When the (010) surface plane of PdAg$_{4}$Sn (space group C2/m, monoclinic) (slab thickness = 8.5 Å) is calculated with DFT-r2SCAN, the work function is 4.5 eV.

When the (001) surface plane of PbTe$_{2}$ (space group Pa$\bar{3}$, cubic) (slab thickness = 3.8 Å) is calculated with DFT (LDA) (remark: doubtful: it includes the strain energy of another functional's geometry), the surface energy is 0.3 J/m².

We ran HSE06+D3 on AlGeS$_{3}$ (space group P$\bar{3}$1m, trigonal) and found that its volume is 20 Å³ per atom.

When Ba4ZnHgAsP3 (space group P1) is calculated with SevenNet-0 (machine-learned potential), the transverse speed of sound in a polycrystal is 1.644 km/s and the elastic Debye temperature is 171.4 K.

When palladium at the lithium position (3-fold site) in Li$_{2}$O (space group Pnma, orthorhombic) (6.25% Pd-doped) is calculated with MGGAC, the net spin moment of the cell is 0.999 μB and the largest spin moment on one atom is 0.780 μB.

We ran BEEF-vdW on Ca$_{3}$ZnCd$_{3}$ (space group Imm2, orthorhombic) and found that its density of states within about 0.4 eV of the Fermi level is 0.692 states/eV per atom and its energy of mixing from Ca3Zn4 and Ca3Cd4 in the Immm structure is 2.915 meV/atom.

We ran MACE-MPA-0 (machine-learned potential) on RbLiZnTeS (space group C222$_{1}$, orthorhombic) and found that its bulk modulus is 21 GPa.

When ordered LaAl$_{0.5}$Ga$_{0.5}$ (space group Cmcm, orthorhombic) is calculated with HSE12s, the volume is 26 Å³ per atom.